| Formula | System | Functional | Ionization potential [eV] |
|---|---|---|---|
| GeSb2Te4 (GST124) | isolated sheet, uniaxial ε = -1% along the shortest lattice translation | PBEsol+SOC | 4.91 |